DFT results

Q: What does PBEsol+DMFT give for NiGe2 (Fm-3m)?
A: The largest persistent d-electron local moment in the paramagnet is 0.029 μB and the highest instantaneous on-site magnetic moment of the d electrons is 0.982 μB.

Task: estimate the PBEsol+DMFT result for the HfTi2N2 (1 0 0) surface (Immm) (4.6 Å thick film).
Answer: largest persistent d-electron local moment in the paramagnet 0.174 μB, highest instantaneous on-site magnetic moment of the d electrons 1.484 μB and quasiparticle mass renormalization 1.149

Q: What does PBEsol+DMFT give for a neutral missing Rb atom in Rb2CrH5 (P4/mmm) (32-atom simulation cell) (remark: not the ground state)?
A: The largest persistent d-electron local moment in the paramagnet is 3.209 μB and the highest instantaneous on-site magnetic moment of the d electrons is 3.403 μB.

Task: estimate the PBEsol+DMFT result for Li2MnTeO6 (C2).
Answer: largest persistent d-electron local moment in the paramagnet 2.946 μB and highest instantaneous on-site magnetic moment of the d electrons 3.151 μB

Q: What does PBEsol+DMFT give for Mg3Y3RhAgAu (P-6)?
A: The largest persistent d-electron local moment in the paramagnet is 0.000 μB, the highest instantaneous on-site magnetic moment of the d electrons is 1.138 μB and the quasiparticle mass renormalization is 1.006.

Task: estimate the PBEsol+DMFT result for Pt at the Si position in full-Heusler MnFe2Si (on 1 of 8 sublattice sites).
Answer: largest persistent d-electron local moment in the paramagnet 2.583 μB and highest instantaneous on-site magnetic moment of the d electrons 2.969 μB

Task: estimate the PBEsol+DMFT result for ScCoCuIn (F-43m).
Answer: largest persistent d-electron local moment in the paramagnet 0.863 μB and highest instantaneous on-site magnetic moment of the d electrons 1.553 μB

Task: estimate the PBEsol+DMFT result for Sn2TiTe6 (P-31m).
Answer: largest persistent d-electron local moment in the paramagnet 0.273 μB, highest instantaneous on-site magnetic moment of the d electrons 1.592 μB and quasiparticle mass renormalization 1.078

Q: What does PBEsol+DMFT give for YRh2B2C (I4/mmm)?
A: The largest persistent d-electron local moment in the paramagnet is 0.000 μB, the highest instantaneous on-site magnetic moment of the d electrons is 1.226 μB and the quasiparticle mass renormalization is 1.060.

Q: What does PBEsol+DMFT give for Ta2NbGa2 (P4/mbm)?
A: The largest persistent d-electron local moment in the paramagnet is 0.000 μB, the highest instantaneous on-site magnetic moment of the d electrons is 1.718 μB and the quasiparticle mass renormalization is 1.037.

Q: What does PBEsol+DMFT give for neutral antisite Rh on the Ti sublattice in TiRhCoIn (I-4m2) (32-atom simulation cell)?
A: The largest persistent d-electron local moment in the paramagnet is 0.889 μB and the highest instantaneous on-site magnetic moment of the d electrons is 1.596 μB.

Task: estimate the PBEsol+DMFT result for TiAg2Al (P4/mmm).
Answer: largest persistent d-electron local moment in the paramagnet 0.629 μB, highest instantaneous on-site magnetic moment of the d electrons 1.766 μB and quasiparticle mass renormalization 1.555

Task: estimate the PBEsol+DMFT result for a film, in (11-20) orientation, of BaLaPd2Ga2 (thickness ≈ 9 Å, Al substituted for the outermost Ga).
Answer: largest persistent d-electron local moment in the paramagnet 0.021 μB and highest instantaneous on-site magnetic moment of the d electrons 0.706 μB

Task: estimate the PBEsol+DMFT result for a neutral Cu interstitial in MnCr2GeS6 (R3) (30-atom simulation cell).
Answer: largest persistent d-electron local moment in the paramagnet 4.630 μB and highest instantaneous on-site magnetic moment of the d electrons 4.673 μB

Q: What does PBEsol+DMFT give for the Mn3Ga4 (0001) surface (R-3m) (19.5 Å thick film)?
A: The largest persistent d-electron local moment in the paramagnet is 2.760 μB and the highest instantaneous on-site magnetic moment of the d electrons is 3.103 μB.

Q: What does PBEsol+DMFT give for a neutral missing Ni atom in YNiB4 (I4/mmm) (24-atom simulation cell)?
A: The largest persistent d-electron local moment in the paramagnet is 0.053 μB and the highest instantaneous on-site magnetic moment of the d electrons is 1.064 μB.